Calculated properties

compound & space group & case & functional & remark & result \\
\hline
Mo (110), bare & - & reaction Mo(PhEt)2 → Mo(PhEt)* + PhEt* (Mo(PhEt)2 = bis(ethylbenzene)molybdenum) at a full inhibitor layer of butanethiol (bound by BuSH → C4H9S* + ½ H2; 5.9 per nm²), 1.54 nm² cell, gas at 10 Pa & transition-state theory on rev-vdW-DF2//r2SCAN+rVV10 & not checked against measurements; a structure isn't fully relaxed; a surface atom is drawn up, over an unknown barrier; from a constrained structure, not a true saddle; the final products' energy is unknown; the top may be a constrained point on the way into the layer; with estimated vibrations & log10 of the net turnover frequency in s⁻¹ at 150 °C, neglecting competing reactions -105.5; log10 of the net turnover frequency in s⁻¹ at 250 °C, neglecting competing reactions -85.8; log10 of the net turnover frequency in s⁻¹ at 350 °C, neglecting competing reactions -72.3 \\
baddeleyite-type hafnium(IV) oxide & - & substitutional N impurity at the O site next to a substitutional N impurity at the O site, charge +3, spin 1/2, on the O site with 3 Hf at a mean 2.08 Å and the O site with 3 Hf at a mean 2.08 Å, about C1 symmetry, nucleus: O with 4 Hf at 2.14 to 2.24 Å, 2.6 Å from the atom with the most spin & hybrid DFT (HSE06) & - & ¹⁷O A-tensor eigenvalue of smallest magnitude -1.33 MHz; intermediate-magnitude principal value of the ¹⁷O hyperfine tensor -1.50 MHz; oxygen-17 hyperfine interaction tensor eigenvalue farthest from zero -5.69 MHz; core-polarization contribution to the ¹⁷O isotropic hyperfine coupling constant 0.84 MHz \\
amorphous InGaZnO$_4$ (a-InGaZnO$_4$) & - & hydroxyl's O at interstitial H (charge +1) & DFT (r2SCAN) & such values missed their lab check; a learned potential made the glass; some sites aren't minima in HSE06; some sites include a lasting rearrangement of the glass & ¹⁷O NMR quadrupolar coupling magnitude abs(C_Q), averaged over 61 sites 5.54 MHz; ¹⁷O C_Q magnitude (min of 61 sites) 3.66 MHz; ¹⁷O NMR quadrupolar coupling magnitude abs(C_Q), highest of 61 sites 7.81 MHz; ¹⁷O NQCC (C_Q) magnitude scatter (1σ, N = 61 sites) 0.94 MHz; average absolute ¹⁷O quadrupole coupling constant C_Q for the 4 sites where O is bonded to 1 Ga and 1 Zn 6.01 MHz; average absolute ¹⁷O quadrupole coupling constant C_Q for the 7 sites where O is bonded to 1 Ga and 2 Zn 5.46 MHz \\
H-passivated Si$_{0.5}$Ge$_{0.5}$(100)-2×1 (1 H/dimer atom) at an added O coverage of 19.6 atoms nm⁻² & - & removal of one surface atom as SiH(g), 1.23 nm² cell & HSE06//r2SCAN+rVV10 & not checked against measurements; a rebuilt layer, which a real surface needn't reach; an upper bound; one random arrangement of the alloy & lowest-energy removal cost among the sites examined, any ligands taken off the surface 7.72 eV \\
Hf(HN(CH3)2)(N(CH3)2)2(NH2) adsorbed on Hf/N-terminated HfN(100) & - & - & r2SCAN+rVV10//rev-vdW-DF2 & the same calculation in rev-vdW-DF2 missed its lab check; the program warned about an electronic state & ΔE$_f$ [Hf(s), CH$_4$(g), NH$_3$(g), H$_2$(g) reference] 0.55 eV \\
divacancy formed by removing two neighbouring S atoms from the same plane of a free-standing 2H-MoS$_2$ monolayer & - & - & hybrid DFT (HSE06) & - & lowest-energy charge state for a mid-gap Fermi level 0.00 e; upper end of the range of stable charges 0.00 e; most negative thermodynamically stable charge -1 e \\
RhSi & Pnma & B on Si's site & DFT (PBEsol) & not checked against measurements & relative formation energy of B (most stable site = 0) under extreme Rh-rich conditions, at which a native defect forms at no energy cost 0.00 eV; relative formation energy of B (most stable site = 0) under extreme Si-rich conditions, at which a native defect forms at no energy cost 1.31 eV; formation energy relative to the most stable B site, at the midpoint of the chemical potential range 0.00 eV \\
CH$_3$ transfer from adsorbed Al(Me-amd)(CH$_3$) to the Al/Co-terminated CoAl(110) surface to form adsorbed Al(Me-amd) & - & Me-amd: N,N'-dimethylacetamidinate & optB88-vdW//rev-vdW-DF2 & this method puts whole depositions too far uphill & Δ$_r$E for separately adsorbed species -0.15 eV \\